Computed values

Q: What does r2SCAN meta-GGA give for the V<sub>3</sub>Rh<sub>2</sub>Pt(1 1 0) surface (P4/mmm) (3.8 Å thin film)?
A: The mean distance to the nearest neighbour is 2.497 Å, the distance between the film's outermost nuclei is 1.862 Å and the shortest distance between two atoms is 2.459 Å.

Q: What does SG4 give for the MgSn<sub>2</sub>As<sub>2</sub>(11-20) surface (R-3m) (4.0 Å thin film) (remark: doubtful: it includes the strain energy of another functional's geometry)?
A: The surface energy is 0.60 J/m2.

Task: estimate the HSE06 hybrid DFT result for LaFeSnN (P4/nmm).
Answer: net moment 0.61 μB/atom

Q: What does r2SCAN meta-GGA give for Pd<sub>Ga</sub> in alpha-Ga<sub>2</sub>O<sub>3</sub> (1 in every 16 substituted)?
A: The substitution energy is 4.88 eV.

Task: estimate the SOGGA result for Fe5Sb4 (I4/m).
Answer: density of states within about 0.4 eV of the Fermi level 0.921 states/eV per atom, spin polarisation near the Fermi level -33.61 % and largest spin moment on one atom 2.107 μB

Task: estimate the DFT-LDA result for the Rb<sub>2</sub>HOCl(0 1 0) surface (P2<sub>1</sub>/m) (4.4 Å thin film).
Answer: ionization energy 4.60 eV

Task: estimate the GGA-PBEsol result for neutral V<sub>Ga</sub> in ScInGa<sub>2</sub>N<sub>4</sub> (C2/m) (supercell size: 32 atoms) (remark: doubtful: the moment doesn't fit the electron count, so bands are partly filled on this k-mesh).
Answer: net spin moment of the cell 1.495 μB and largest spin moment on one atom 0.179 μB

Q: What does r2SCAN meta-GGA give for neutral V<sub>Cl</sub> in Fr<sub>2</sub>AgBiCl<sub>6</sub> (Fm-3m) (vs. pure elements, 30 atoms/cell)?
A: The defect formation energy is 3.08 eV.

Task: estimate the GGA-PBEsol result for Pt substituting for Ti in Heusler TiCo2Al (Fm-3m) (1 in 8) (remark: doubtful: two programs disagree under PBEsol).
Answer: net spin moment of the cell 6.925 μB

Q: What does HSE06 hybrid DFT give for Li<sub>Mo</sub> in A15 Mo<sub>3</sub>Pt (Pm-3n) (1 in every 24 substituted)?
A: The density of states within about 0.4 eV of the Fermi level is 0.720 states/eV per atom.

Q: What does r2SCAN+SOC give for W<sub>4</sub>Mo<sub>3</sub> (C2/m)?
A: The density of states within about 0.2 eV of the Fermi level is 0.447 states/eV per atom.

Task: estimate the rVV10 result for neutral V<sub>Se</sub> (site 1 of 3) in Pb<sub>6</sub>Se<sub>5</sub>Te (C2/m) (vs. pure elements, 36 atoms/cell) (remark: doubtful: it includes the strain energy of another functional's geometry).
Answer: defect formation energy 2.21 eV

Task: estimate the HSE06 hybrid DFT result for the MgIn<sub>2</sub>Se<sub>4</sub>(1 0 1) surface (I-42m) (10.3 Å thin film).
Answer: mean distance to the nearest neighbour 2.524 Å, distance between the film's outermost nuclei 9.416 Å and shortest distance between two atoms 2.450 Å

Task: estimate the GGA-PBEsol result for the PtFeO<sub>2</sub>(11-20) surface (R-3m) (8.3 Å thin film) (remark: doubtful).
Answer: work function 4.63 eV

Q: What does r2SCAN+D3(BJ) give for P substituting for S (site 3 of 4) in WSnS4 (P-3m1) (1 in 24) (remark: doubtful)?
A: The net spin moment of the cell is 0.360 μB and the largest spin moment on one atom is 0.092 μB.

Task: estimate the r2SCAN meta-GGA result for the (010) surface of MgCd4Se5 (Cm) (8.6 Å film).
Answer: electron affinity 4.06 eV

Q: What does DFT-LDA give for S substituting for Se (site 5 of 5) in SnPt4Se10 (P-3m1) (2.5% S) (remark: doubtful: differences from other cells or methods may come from unequal k-meshes, smearings or other settings)?
A: The density of states within about 0.4 eV of the Fermi level is 0.219 states/eV per atom.

Q: What does PBEsol+SOC give for the UCuGa(10-10) surface (P6<sub>3</sub>/mmc) (7.9 Å thin film)?
A: The theoretical band gap is 0.00 eV.

Q: What does r2SCAN meta-GGA give for neutral V<sub>Ni</sub> in Fe<sub>3</sub>NiSi<sub>4</sub> (R3) (supercell size: 32 atoms)?
A: The density of states within about 0.4 eV of the Fermi level is 0.382 states/eV per atom, the spin polarisation near the Fermi level is -19.02 %, the net spin moment of the cell is 8.2 μB and the largest spin moment on one atom is 1.564 μB.

Q: What does EV93 give for Pt<sub>2</sub>AgTe<sub>3</sub> (P-3m1) (remark: doubtful: the average over energy may be far from the value at the Fermi level itself, and can even change the other way)?
A: The density of states within about 0.4 eV of the Fermi level is 0.301 states/eV per atom.

Task: estimate the HSE06 hybrid DFT result for neutral V<sub>Se</sub> (site 2 of 5) in Cd<sub>3</sub>Zn<sub>3</sub>SSe<sub>5</sub> (P1) (supercell size: 24 atoms).
Answer: mean outward shift of the defect site's first shell of neighbours -0.107 Å and largest shift of a host atom 0.852 Å

Task: estimate the GGA-PBEsol result for a neutral Fe vacancy (site 2 of 3) in Fe3Co (P4/nmm) (32-atom cell, Co-rich).
Answer: defect formation energy 2.07 eV

Task: estimate the WC result for the PdZn<sub>3</sub>(1 0 0) surface (I4/mmm) (9.2 Å thin film).
Answer: density of states within about 0.2 eV of the Fermi level 0.317 states/eV per atom

Q: What does rVV10 give for a 2D sheet of Zr<sub>2</sub>S<sub>3</sub>Se (C2/m) (2-layer)?
A: The cleavage energy is 0.36 J/m2.

Task: estimate the HISS result for the CaMnRuSi<sub>2</sub>(1 0 0) surface (I-4m2) (7.9 Å thin film).
Answer: density of states within about 0.2 eV of the Fermi level 0.337 states/eV per atom, spin polarisation near the Fermi level 2.82 % and largest spin moment on one atom 4.136 μB

Task: estimate the GGA-PBEsol result for the Sc<sub>3</sub>Se<sub>2</sub>S(1 0 0) surface (Immm) (7.5 Å thin film).
Answer: density of states within about 0.2 eV of the Fermi level 0.631 states/eV per atom

Task: estimate the r2SCAN meta-GGA result for neutral V<sub>Al</sub> in Zn<sub>3</sub>Al (P4/mmm) (supercell size: 32 atoms).
Answer: density of states within about 0.4 eV of the Fermi level 0.268 states/eV per atom

Q: What does DFT-LDA give for the Nb<sub>4</sub>B<sub>2</sub>SnS(11-20) surface (P-6m2) (4.9 Å thin film)?
A: The density of states within about 0.2 eV of the Fermi level is 0.628 states/eV per atom.

Q: What does DFT-LDA give for the CaPb<sub>4</sub>S<sub>5</sub>(0 1 0) surface (Immm) (8.8 Å thin film)?
A: The electron affinity is 3.63 eV.

Q: What does r2SCAN+SOC give for neutral V<sub>Cu</sub> (4-fold site) in CaLa<sub>2</sub>Cu<sub>4</sub>Si<sub>4</sub> (Immm) (vs. pure elements, 33 atoms/cell) (remark: doubtful: it includes the strain energy of another functional's geometry)?
A: The defect formation energy is 1.34 eV.

Task: estimate the GGA-PBEsol result for neutral Al<sub>Ag</sub> (site 5 of 5) in Ag<sub>12</sub>Zn<sub>3</sub>Al (P4/mmm) (supercell size: 32 atoms).
Answer: density of states within about 0.4 eV of the Fermi level 0.275 states/eV per atom

Q: What does GGA-PBEsol give for the (110) surface of Sc2Au3Ag (P4mm) (9.9 Å film)?
A: The surface energy is 1.26 J/m2.